Task: estimate the HSE06 result for AgAlSiTe3Se (P1).
Answer: bulk modulus K 29 GPa

Q: What does PET-OMat-S+D3(BJ) (machine-learned potential) give for AuGaTe3 (P-1)?
A: The bulk modulus K is 31 GPa.

Task: estimate the GGA-PBEsol result for Sr2AsBr (I4_1/amd).
Answer: bulk modulus K 32 GPa

Q: What does PET-OMAD-S (machine-learned potential) give for LaBiTe (Pnma)?
A: The bulk modulus K is 52 GPa.

Q: What does HSE12s give for LiRhS2 (P-3m1)?
A: The bulk modulus K is 79 GPa.

Task: estimate the GGA-PBEsol result for Mg4Sc6HfZr (I4/mmm).
Answer: bulk modulus K 57 GPa

Task: estimate the GGA-PBEsol result for Nb2Au (Fmmm).
Answer: bulk modulus K 193 GPa

Task: estimate the SevenNet-0 (machine-learned potential) result for Ta4FeCo (I422).
Answer: bulk modulus K 228 GPa

Q: What does PET-MAD-S 1.6 (machine-learned potential) give for ordered BeSe0.5Te0.5 (I-42d)?
A: The bulk modulus K is 65 GPa.

Q: What does PET-MAD-S 1.6 (machine-learned potential) give for Al3BN2P2 (P3m1)?
A: The bulk modulus K is 141 GPa.

Q: What does GGA-PBEsol give for Sr4As2ClBr (P2/m)?
A: The bulk modulus K is 31 GPa.

Task: estimate the MACE-MPA-0 (machine-learned potential) result for YSc3Ru6Ni2 (R3m).
Answer: bulk modulus K 164 GPa

Task: estimate the PET-MAD-S 1.6+D3(BJ) (machine-learned potential) result for Cd4Zn4Te3S5 (Cm).
Answer: bulk modulus K 57 GPa

Q: What does GGA-PBEsol give for Mg3RhAl3Si2 (P-62m)?
A: The bulk modulus K is 90 GPa.

Q: What does SevenNet-0+D3(BJ) (machine-learned potential) give for ordered InTe0.5Se0.5 (P-3m1)?
A: The bulk modulus K is 29 GPa.

Q: What does r²SCAN give for Mg2Ge2PSb2As (C2)?
A: The bulk modulus K is 53 GPa.

Task: estimate the r²SCAN result for Hg3ZnSeTe3 (Pmm2).
Answer: bulk modulus K 45 GPa

Q: What does MACE-MPA-0 (machine-learned potential) give for TiTaNb3 (C2/m)?
A: The bulk modulus K is 152 GPa.

Task: estimate the PET-OMAD-S+D3(BJ) (machine-learned potential) result for In2Ga4Te5Se (Cm).
Answer: bulk modulus K 32 GPa

Task: estimate the r²SCAN result for FePd3Pt (Cm).
Answer: bulk modulus K 198 GPa

Q: What does PET-MAD-S 1.6 (machine-learned potential) give for LaPt2ZnSi (P4/nmm)?
A: The bulk modulus K is 120 GPa.

Q: What does PET-OMat-S (machine-learned potential) give for HfNb2AlC2 (P63/mmc)?
A: The bulk modulus K is 184 GPa.

Task: estimate the rVV10 result for GeAsSe (C2/m).
Answer: bulk modulus K 26 GPa

Q: What does PET-OMAD-S (machine-learned potential) give for Ag4Zn2Ga5 (C2/m)?
A: The bulk modulus K is 82 GPa.